First-principles data

We ran ωB97M-V//ωB97X-D3(BJ) on the gas-phase dissociative electron attachment e⁻ + HNsBu2 → CH3CH2CHNHCH(CH3)CH2CH3⁻ + CH3 (parent molecule: di-sec-butylamine) (remark: not checked against measurements) and found that its thermodynamic threshold energy at 0 K is 3.67 eV.
We ran r²SCAN-D4//ωB97X-D3(BJ) on the gas-phase ion-pair formation e⁻ + SiMeCl2 → SiCl2⁻ + CH3⁺ + e⁻ (remark: not checked against measurements) and found that its thermodynamic threshold energy at 0 K is 10.94 eV.
When the gas-phase dissociative electron attachment e⁻ + Sb(vinyl)Cl2 → Sb(vinyl)Cl + Cl⁻ is calculated with r²SCAN-D4//ωB97X-D3(BJ) (remark: not checked against measurements), the thermodynamic threshold energy at 0 K is -0.25 eV.
When the gas-phase dissociative electron attachment e⁻ + SnMe3Ph → SnMe2Ph⁻ + CH3 is calculated with B2GP-PLYP-D3(BJ)//ωB97X-D3(BJ) (remark: not checked against measurements), the thermodynamic threshold energy at 0 K is 1.07 eV.
We ran ωB97M-V//ωB97X-D3(BJ) on the gas-phase dissociative ionization e⁻ + Fe(CO)3(SMe2) → Fe(CO)3 + Me2S⁺ + 2 e⁻ (remark: not checked against measurements; a ground state's spin is unsure) and found that its thermodynamic threshold energy at 0 K is 9.77 eV.
We ran B2GP-PLYP-D3(BJ)//ωB97X-D3(BJ) on dissociative electron attachment to gas-phase GeH2(THF) yielding GeH2⁻ and tetrahydrofuran (thf: tetrahydrofuran) (remark: not checked against measurements) and found that its thermodynamic threshold energy at 0 K is -0.21 eV.
When the process e⁻ + CoH(CO)4 → CoH(CO)3⁻ + CO (DEA, gas phase) is calculated with PBE0-D3(BJ)//ωB97X-D3(BJ) (remark: not checked against measurements; the double hybrid and the other functionals disagree), the thermodynamic threshold energy at 0 K is -0.22 eV.
We ran PBE0-D3(BJ)//ωB97X-D3(BJ) on dissociative electron attachment to gas-phase B(NH2) giving B⁻ + NH2 (remark: not checked against measurements) and found that its thermodynamic threshold energy at 0 K is 5.08 eV.
When the gas-phase dissociative electron attachment e⁻ + NiCpF → NiCp + F⁻ is calculated with PBE0-D3(BJ)//ωB97X-D3(BJ) (remark: not checked against measurements), the thermodynamic threshold energy at 0 K is 1.94 eV.
When the gas-phase ion-pair formation e⁻ + pyrimidine → C4H3N2⁺ (SMILES [c]1cncnc1) + H⁻ + e⁻ is calculated with ωB97M-V//ωB97X-D3(BJ) (remark: not checked against measurements), the thermodynamic threshold energy at 0 K is 13.04 eV.
We ran ωB97M-V//ωB97X-D3(BJ) on the gas-phase dissociative electron attachment e⁻ + SnMe3(OSiH3) → SnMe2(OSiH3) + CH3⁻ (remark: not checked against measurements) and found that its thermodynamic threshold energy at 0 K is 2.91 eV.
When gas-phase Rh(O2CH)2⁺ production via e⁻ + Rh(O2CH)3 → Rh(O2CH)2⁺ + O2CH + 2e⁻ is calculated with ωB97M-V//ωB97X-D3(BJ) (remark: not checked against measurements; a ground state's spin is unsure), the thermodynamic threshold energy at 0 K is 12.28 eV.
When the gas-phase dissociative electron attachment e⁻ + TaCl4(OSiMe3) → TaCl3(OSiMe3) + Cl⁻ is calculated with B2GP-PLYP-D3(BJ)//ωB97X-D3(BJ) (remark: not checked against measurements), the thermodynamic threshold energy at 0 K is 0.58 eV.
When the I⁻ + SnH⁺ ion-pair channel of gas-phase SnHI under electron impact is calculated with r²SCAN-D4//ωB97X-D3(BJ) (remark: not checked against measurements), the thermodynamic threshold energy at 0 K is 7.20 eV.
When AsF2⁻ formation by electron attachment to gas-phase AsF2Cl with loss of a neutral chlorine atom is calculated with CCSD(T)//ωB97X-D3(BJ) (remark: not checked against measurements), the thermodynamic threshold energy at 0 K is 2.32 eV.
We ran ωB97M-V//ωB97X-D3(BJ) on the gas-phase dissociative electron attachment e⁻ + MoCp(CO) → MoCp⁻ + CO (remark: not checked against measurements; a ground state's spin is unsure) and found that its thermodynamic threshold energy at 0 K is 1.09 eV.
When the gas-phase dissociative electron attachment e⁻ + pyrazole → C3H3N2⁻ (SMILES C1=C[N]N=C1) + H is calculated with r²SCAN-D4//ωB97X-D3(BJ) (remark: not checked against measurements), the thermodynamic threshold energy at 0 K is 1.73 eV.
When the gas-phase dissociative electron attachment e⁻ + InMe(O2CH) → InMe⁻ + O2CH is calculated with CCSD(T)//ωB97X-D3(BJ) (remark: not checked against measurements), the thermodynamic threshold energy at 0 K is 2.93 eV.
We ran ωB97M-V//ωB97X-D3(BJ) on the gas-phase dissociative ionization e⁻ + TiCpBr3 → TiBr3 + Cp⁺ + 2 e⁻ (remark: not checked against measurements) and found that its thermodynamic threshold energy at 0 K is 11.31 eV.
We ran CCSD(T)//ωB97X-D3(BJ) on the gas-phase dissociative electron attachment e⁻ + SiMe3 → SiMe2 + CH3⁻ (remark: not checked against measurements) and found that its thermodynamic threshold energy at 0 K is 2.59 eV.
When the gas-phase dissociative ionization e⁻ + C3H8 → nPr + H⁺ + 2 e⁻ (parent molecule: propane) is calculated with CCSD(T)//ωB97X-D3(BJ), the thermodynamic threshold energy at 0 K is 17.89 eV.
When the gas-phase ion-pair formation e⁻ + GeH(OMe)3 → GeH(OMe)2⁻ + OCH3⁺ (rearranged) + e⁻ is calculated with PBE0-D3(BJ)//ωB97X-D3(BJ) (remark: not checked against measurements), the thermodynamic threshold energy at 0 K is 8.99 eV.
When the gas-phase reaction e + H2O2 → HO2 + H⁺ + 2e (parent molecule: hydrogen peroxide) is calculated with CCSD(T)//ωB97X-D3(BJ), the thermodynamic threshold energy at 0 K is 17.28 eV.
When NbO⁻ formation by electron attachment to gas-phase NbO2 with loss of a neutral oxygen atom is calculated with CCSD(T)//ωB97X-D3(BJ) (remark: not checked against measurements; some of this molecule's thresholds have a large triples correction), the thermodynamic threshold energy at 0 K is 5.38 eV.
We ran CCSD(T)//ωB97X-D3(BJ) on F-atom loss on electron ionization of gaseous SiF3(OH) (products: SiF2(OH)⁺ + F + 2 e⁻) (remark: not checked against measurements) and found that its thermodynamic threshold energy at 0 K is 15.30 eV.
We ran PBE0-D3(BJ)//ωB97X-D3(BJ) on the gas-phase dissociative ionization e⁻ + Al(nBu)Cl2 → AlCl2 + nBu⁺ (rearranged) + 2 e⁻ (remark: not checked against measurements) and found that its thermodynamic threshold energy at 0 K is 10.33 eV.
When the gas-phase dissociative ionization e⁻ + RhCp(NMe3) → RhCp + NMe3⁺ + 2 e⁻ is calculated with PBE0-D3(BJ)//ωB97X-D3(BJ) (remark: not checked against measurements), the thermodynamic threshold energy at 0 K is 8.69 eV.
We ran B2GP-PLYP-D3(BJ)//ωB97X-D3(BJ) on the Br⁻ + RuCl3⁺ ion-pair channel of gas-phase RuCl3Br under electron impact (remark: not checked against measurements; a ground state's spin is unsure) and found that its thermodynamic threshold energy at 0 K is 8.29 eV.
We ran ωB97M-V//ωB97X-D3(BJ) on the gas-phase dissociative electron attachment e⁻ + ZrF(NMe2) → Zr(NMe2) + F⁻ (remark: not checked against measurements; a ground state's spin is unsure) and found that its thermodynamic threshold energy at 0 K is 3.27 eV.
When the gas-phase dissociative electron attachment e⁻ + Ta(NtBu)(NEt2) → Ta(NtBu)⁻ + NEt2 is calculated with PBE0-D3(BJ)//ωB97X-D3(BJ) (remark: not checked against measurements), the thermodynamic threshold energy at 0 K is 3.15 eV.
We ran B2GP-PLYP-D3(BJ)//ωB97X-D3(BJ) on the gas-phase dissociative electron attachment e⁻ + Mo(vinyl)F5 → Mo(vinyl)F4 + F⁻ (remark: not checked against measurements) and found that its thermodynamic threshold energy at 0 K is -0.26 eV.
When the gas-phase dissociative electron attachment e⁻ + MoO2(OiPr) → MoO(OiPr) + O⁻ is calculated with r²SCAN-D4//ωB97X-D3(BJ) (remark: not checked against measurements), the thermodynamic threshold energy at 0 K is 5.09 eV.